DFT results

| crystal | space group | theory | remark | net moment [μB per atom] |
|---|---|---|---|---|
| orthorhombic KCrTe₃ | Cmcm | r2SCAN+rVV10 | the magnetic order is undecided | 0.6 |
| orthorhombic Cs₃CaF₅ | Immm | r2SCAN meta-GGA | - | 0.0 |
| Pt2ZnGe3 | Pn-3m | DFT (PBEsol) | - | 0.0 |
| MgSnN2 | Pmc21 | r2SCAN+rVV10 | - | 0.0 |
| hexagonal Y₃PtCd₅ | P6̄ | DFT (PBEsol) | - | 0.0 |
| orthorhombic NH₄InBr₂ | Pmm2 | r2SCAN+rVV10 | - | 0.0 |
| trigonal SrCa₂Cl₆ | P3̄1m | r2SCAN+rVV10 | - | 0.0 |
| MgPdBe4 | F-43m | r2SCAN+rVV10 | - | 0.0 |
| orthorhombic Tl₂GeI₄ | P2₁2₁2 | r2SCAN meta-GGA | - | 0.0 |
| orthorhombic Cs₂CaSnO₄ | Cmc2₁ | r2SCAN meta-GGA | - | 0.0 |
| rhombohedral TeCl₃F₃ | R3m | r2SCAN+D4 | - | 0.0 |
| Ca2MgN2 | Pbcn | r2SCAN meta-GGA | - | 0.0 |
| La2ZnO4 | P-3m1 | r2SCAN meta-GGA | - | 0.0 |
| tetragonal RbBi | P4/mmm | vdW-DF-cx | - | 0.0 |
| tetragonal MgGeN₂ | I4̄2d | r2SCAN+rVV10 | - | 0.0 |
| monoclinic CsAu₂F₇ | Cc | r2SCAN meta-GGA | - | 0.0 |
| rhombohedral Mg₂ScNbO₆ | R3 | DFT (PBEsol) | - | 0.0 |
| tetragonal MgMoO₄ | I4₁/amd | r2SCAN meta-GGA | - | 0.0 |
| trigonal Bi₂O₃ | P3̄m1 | r2SCAN+rVV10 | - | 0.0 |
| tetragonal Li₇TlSe₂ | I4/mmm | r2SCAN+rVV10 | - | 0.0 |
| orthorhombic Cs₂KAsO₄ | Imm2 | r2SCAN meta-GGA | - | 0.0 |
| CdTlSb | P63/mmc | r2SCAN+rVV10 | - | 0.0 |
| MgS | P63/mmc | r2SCAN+rVV10 | - | 0.0 |
| orthorhombic Nd₃Bi₇ | Cmmm | r2SCAN+rVV10 | 4f moments left out | 0.0 |
| cubic RaNbO₃ | Pm3̄m | r2SCAN meta-GGA | the magnetic order is undecided | 0.0 |
| BiTeI | P3m1 | rev-vdW-DF2 | - | 0.0 |
| trigonal CaGaSiH | P3m1 | r2SCAN meta-GGA | - | 0.0 |
| CsNaZrF6 | F-43m | r2SCAN meta-GGA | - | 0.0 |
| tetragonal Y₂MgGe₂ | P4/mbm | r2SCAN meta-GGA | - | 0.0 |
| tetragonal LaInSn₂ | P4/mmm | r2SCAN meta-GGA | - | 0.0 |
| KYTe2 | R-3m | r2SCAN+rVV10 | - | 0.0 |
| tetragonal PrRuBN | P4/nmm | r2SCAN meta-GGA | 4f moments left out | 0.0 |